amorphous Al0.67B0.33O0.782N0.479 by r2SCAN+rVV10 (remark: a learned potential made the glass) → isochoric specific heat capacity from harmonic phonons at 500 K 1.08 J g⁻¹ K⁻¹, isochoric specific heat capacity from harmonic phonons at 600 K 1.15 J g⁻¹ K⁻¹
amorphous Ge32Sb15Te53 by r2SCAN+rVV10 (remark: a learned potential made the glass) → isochoric specific heat capacity from harmonic phonons at 500 K 0.226 J g⁻¹ K⁻¹, isochoric specific heat capacity from harmonic phonons at 600 K 0.227 J g⁻¹ K⁻¹
amorphous B0.37Si0.32Y0.31O0.664N0.664 by r2SCAN+rVV10 (remark: a learned potential made the glass) → isochoric specific heat capacity from harmonic phonons at 500 K 0.754 J g⁻¹ K⁻¹, isochoric specific heat capacity from harmonic phonons at 600 K 0.802 J g⁻¹ K⁻¹
amorphous 94SiO2–6CaO (mol%) by r2SCAN+rVV10 (remark: a learned potential made the glass) → isochoric specific heat capacity from harmonic phonons at 100 K 0.263 J g⁻¹ K⁻¹, isochoric specific heat capacity from harmonic phonons at 150 K 0.412 J g⁻¹ K⁻¹, isochoric specific heat capacity from harmonic phonons at 200 K 0.538 J g⁻¹ K⁻¹, isochoric specific heat capacity from harmonic phonons at 250 K 0.643 J g⁻¹ K⁻¹, isochoric specific heat capacity from harmonic phonons at 300 K 0.732 J g⁻¹ K⁻¹, isochoric specific heat capacity from harmonic phonons at 400 K 0.868 J g⁻¹ K⁻¹
amorphous As29S71 by r2SCAN+rVV10 (remark: a learned potential made the glass) → isochoric specific heat capacity from harmonic phonons at 500 K 0.537 J g⁻¹ K⁻¹, isochoric specific heat capacity from harmonic phonons at 600 K 0.543 J g⁻¹ K⁻¹
amorphous Si28Sb14Ge12Se46 by r2SCAN+rVV10 (remark: a learned potential made the glass) → isochoric specific heat capacity from harmonic phonons at 100 K 0.212 J g⁻¹ K⁻¹, isochoric specific heat capacity from harmonic phonons at 150 K 0.262 J g⁻¹ K⁻¹, isochoric specific heat capacity from harmonic phonons at 200 K 0.292 J g⁻¹ K⁻¹, isochoric specific heat capacity from harmonic phonons at 250 K 0.311 J g⁻¹ K⁻¹, isochoric specific heat capacity from harmonic phonons at 300 K 0.323 J g⁻¹ K⁻¹, isochoric specific heat capacity from harmonic phonons at 400 K 0.336 J g⁻¹ K⁻¹
amorphous Zr54Hf27Al19 oxide by r2SCAN+rVV10 (remark: a learned potential made the glass) → isochoric specific heat capacity from harmonic phonons at 500 K 0.480 J g⁻¹ K⁻¹, isochoric specific heat capacity from harmonic phonons at 600 K 0.498 J g⁻¹ K⁻¹
amorphous As5Se68Te27 by r2SCAN+rVV10 (remark: a learned potential made the glass) → isochoric specific heat capacity from harmonic phonons at 500 K 0.268 J g⁻¹ K⁻¹, isochoric specific heat capacity from harmonic phonons at 600 K 0.269 J g⁻¹ K⁻¹
amorphous 57.5Al2O3–42.5ZrO2 (mol%) by r2SCAN+rVV10 (remark: a learned potential made the glass) → isochoric specific heat capacity from harmonic phonons at 500 K 0.793 J g⁻¹ K⁻¹, isochoric specific heat capacity from harmonic phonons at 600 K 0.831 J g⁻¹ K⁻¹
amorphous Si74H20N6 (mass density 2.265 g cm⁻³) by r2SCAN+rVV10 (remark: a learned potential made the glass) → isochoric specific heat capacity from harmonic phonons at 500 K 0.948 J g⁻¹ K⁻¹, isochoric specific heat capacity from harmonic phonons at 600 K 0.988 J g⁻¹ K⁻¹
amorphous 49.7HfO2–42.2SiO2–8.1La2O3 (mol%) by r2SCAN+rVV10 (remark: a learned potential made the glass) → isochoric specific heat capacity from harmonic phonons at 100 K 0.148 J g⁻¹ K⁻¹, isochoric specific heat capacity from harmonic phonons at 150 K 0.219 J g⁻¹ K⁻¹, isochoric specific heat capacity from harmonic phonons at 200 K 0.275 J g⁻¹ K⁻¹, isochoric specific heat capacity from harmonic phonons at 250 K 0.319 J g⁻¹ K⁻¹, isochoric specific heat capacity from harmonic phonons at 300 K 0.353 J g⁻¹ K⁻¹, isochoric specific heat capacity from harmonic phonons at 400 K 0.401 J g⁻¹ K⁻¹
amorphous Nb61Si39 oxide by r2SCAN+rVV10 (remark: a learned potential made the glass; the cells have voids) → isochoric specific heat capacity from harmonic phonons at 100 K 0.217 J g⁻¹ K⁻¹, isochoric specific heat capacity from harmonic phonons at 150 K 0.327 J g⁻¹ K⁻¹, isochoric specific heat capacity from harmonic phonons at 200 K 0.414 J g⁻¹ K⁻¹, isochoric specific heat capacity from harmonic phonons at 250 K 0.484 J g⁻¹ K⁻¹, isochoric specific heat capacity from harmonic phonons at 300 K 0.538 J g⁻¹ K⁻¹, isochoric specific heat capacity from harmonic phonons at 400 K 0.615 J g⁻¹ K⁻¹
Ni75P25 glass by r2SCAN meta-GGA (remark: a learned potential made the glass) → isochoric specific heat capacity from harmonic phonons at 100 K 0.244 J g⁻¹ K⁻¹, isochoric specific heat capacity from harmonic phonons at 150 K 0.333 J g⁻¹ K⁻¹, isochoric specific heat capacity from harmonic phonons at 200 K 0.384 J g⁻¹ K⁻¹, isochoric specific heat capacity from harmonic phonons at 250 K 0.413 J g⁻¹ K⁻¹, isochoric specific heat capacity from harmonic phonons at 300 K 0.432 J g⁻¹ K⁻¹, isochoric specific heat capacity from harmonic phonons at 400 K 0.452 J g⁻¹ K⁻¹
amorphous Al0.61Ba0.39O0.998N0.204 by r2SCAN+rVV10 (remark: a learned potential made the glass) → isochoric specific heat capacity from harmonic phonons at 100 K 0.198 J g⁻¹ K⁻¹, isochoric specific heat capacity from harmonic phonons at 150 K 0.283 J g⁻¹ K⁻¹, isochoric specific heat capacity from harmonic phonons at 200 K 0.353 J g⁻¹ K⁻¹, isochoric specific heat capacity from harmonic phonons at 250 K 0.407 J g⁻¹ K⁻¹, isochoric specific heat capacity from harmonic phonons at 300 K 0.449 J g⁻¹ K⁻¹, isochoric specific heat capacity from harmonic phonons at 400 K 0.506 J g⁻¹ K⁻¹
amorphous Ge11Se66Te23 by r2SCAN+rVV10 (remark: a learned potential made the glass) → isochoric specific heat capacity from harmonic phonons at 100 K 0.206 J g⁻¹ K⁻¹, isochoric specific heat capacity from harmonic phonons at 150 K 0.239 J g⁻¹ K⁻¹, isochoric specific heat capacity from harmonic phonons at 200 K 0.254 J g⁻¹ K⁻¹, isochoric specific heat capacity from harmonic phonons at 250 K 0.262 J g⁻¹ K⁻¹, isochoric specific heat capacity from harmonic phonons at 300 K 0.267 J g⁻¹ K⁻¹, isochoric specific heat capacity from harmonic phonons at 400 K 0.272 J g⁻¹ K⁻¹
amorphous N50Ta36Si14 by r2SCAN meta-GGA (remark: a learned potential made the glass) → isochoric specific heat capacity from harmonic phonons at 100 K 0.108 J g⁻¹ K⁻¹, isochoric specific heat capacity from harmonic phonons at 150 K 0.155 J g⁻¹ K⁻¹, isochoric specific heat capacity from harmonic phonons at 200 K 0.192 J g⁻¹ K⁻¹, isochoric specific heat capacity from harmonic phonons at 250 K 0.221 J g⁻¹ K⁻¹, isochoric specific heat capacity from harmonic phonons at 300 K 0.243 J g⁻¹ K⁻¹, isochoric specific heat capacity from harmonic phonons at 400 K 0.272 J g⁻¹ K⁻¹
amorphous Sn44Si29Zn15In12 oxide by r2SCAN+rVV10 (remark: a learned potential made the glass) → isochoric specific heat capacity from harmonic phonons at 100 K 0.182 J g⁻¹ K⁻¹, isochoric specific heat capacity from harmonic phonons at 150 K 0.272 J g⁻¹ K⁻¹, isochoric specific heat capacity from harmonic phonons at 200 K 0.342 J g⁻¹ K⁻¹, isochoric specific heat capacity from harmonic phonons at 250 K 0.397 J g⁻¹ K⁻¹, isochoric specific heat capacity from harmonic phonons at 300 K 0.440 J g⁻¹ K⁻¹, isochoric specific heat capacity from harmonic phonons at 400 K 0.497 J g⁻¹ K⁻¹
amorphous Si40N40O20 by r2SCAN+rVV10 (remark: a learned potential made the glass) → isochoric specific heat capacity from harmonic phonons at 500 K 0.959 J g⁻¹ K⁻¹, isochoric specific heat capacity from harmonic phonons at 600 K 1.03 J g⁻¹ K⁻¹
amorphous Si0.38Ba0.35B0.27O1.121N0.263 by r2SCAN+rVV10 (remark: a learned potential made the glass) → isochoric specific heat capacity from harmonic phonons at 100 K 0.218 J g⁻¹ K⁻¹, isochoric specific heat capacity from harmonic phonons at 150 K 0.299 J g⁻¹ K⁻¹, isochoric specific heat capacity from harmonic phonons at 200 K 0.364 J g⁻¹ K⁻¹, isochoric specific heat capacity from harmonic phonons at 250 K 0.418 J g⁻¹ K⁻¹, isochoric specific heat capacity from harmonic phonons at 300 K 0.463 J g⁻¹ K⁻¹, isochoric specific heat capacity from harmonic phonons at 400 K 0.531 J g⁻¹ K⁻¹
amorphous B64Si19Al17 oxynitride with 50% N by r2SCAN+rVV10 (remark: a learned potential made the glass) → isochoric specific heat capacity from harmonic phonons at 100 K 0.238 J g⁻¹ K⁻¹, isochoric specific heat capacity from harmonic phonons at 150 K 0.403 J g⁻¹ K⁻¹, isochoric specific heat capacity from harmonic phonons at 200 K 0.555 J g⁻¹ K⁻¹, isochoric specific heat capacity from harmonic phonons at 250 K 0.692 J g⁻¹ K⁻¹, isochoric specific heat capacity from harmonic phonons at 300 K 0.812 J g⁻¹ K⁻¹, isochoric specific heat capacity from harmonic phonons at 400 K 1.00 J g⁻¹ K⁻¹
amorphous As41Ge22S37 by r2SCAN+rVV10 (remark: a learned potential made the glass) → isochoric specific heat capacity from harmonic phonons at 100 K 0.245 J g⁻¹ K⁻¹, isochoric specific heat capacity from harmonic phonons at 150 K 0.315 J g⁻¹ K⁻¹, isochoric specific heat capacity from harmonic phonons at 200 K 0.353 J g⁻¹ K⁻¹, isochoric specific heat capacity from harmonic phonons at 250 K 0.376 J g⁻¹ K⁻¹, isochoric specific heat capacity from harmonic phonons at 300 K 0.390 J g⁻¹ K⁻¹, isochoric specific heat capacity from harmonic phonons at 400 K 0.405 J g⁻¹ K⁻¹
amorphous C60H40 (mass density 2.467 g cm⁻³) by r2SCAN+rVV10 (remark: a learned potential made the glass; the glass is under strong stress) → isochoric specific heat capacity from harmonic phonons at 100 K 0.101 J g⁻¹ K⁻¹, isochoric specific heat capacity from harmonic phonons at 150 K 0.241 J g⁻¹ K⁻¹, isochoric specific heat capacity from harmonic phonons at 200 K 0.410 J g⁻¹ K⁻¹, isochoric specific heat capacity from harmonic phonons at 250 K 0.597 J g⁻¹ K⁻¹, isochoric specific heat capacity from harmonic phonons at 300 K 0.796 J g⁻¹ K⁻¹, isochoric specific heat capacity from harmonic phonons at 400 K 1.19 J g⁻¹ K⁻¹
amorphous 45.7B2O3–42.5SiO2–11.8Al2O3 (mol%) by r2SCAN+rVV10 (remark: a learned potential made the glass) → isochoric specific heat capacity from harmonic phonons at 100 K 0.315 J g⁻¹ K⁻¹, isochoric specific heat capacity from harmonic phonons at 150 K 0.469 J g⁻¹ K⁻¹, isochoric specific heat capacity from harmonic phonons at 200 K 0.604 J g⁻¹ K⁻¹, isochoric specific heat capacity from harmonic phonons at 250 K 0.723 J g⁻¹ K⁻¹, isochoric specific heat capacity from harmonic phonons at 300 K 0.825 J g⁻¹ K⁻¹, isochoric specific heat capacity from harmonic phonons at 400 K 0.988 J g⁻¹ K⁻¹
amorphous 37.3TiO2–32.1GeO2–26.9HfO2–3.6La2O3 (mol%) by r2SCAN+rVV10 (remark: a learned potential made the glass) → isochoric specific heat capacity from harmonic phonons at 100 K 0.171 J g⁻¹ K⁻¹, isochoric specific heat capacity from harmonic phonons at 150 K 0.260 J g⁻¹ K⁻¹, isochoric specific heat capacity from harmonic phonons at 200 K 0.330 J g⁻¹ K⁻¹, isochoric specific heat capacity from harmonic phonons at 250 K 0.384 J g⁻¹ K⁻¹, isochoric specific heat capacity from harmonic phonons at 300 K 0.424 J g⁻¹ K⁻¹, isochoric specific heat capacity from harmonic phonons at 400 K 0.477 J g⁻¹ K⁻¹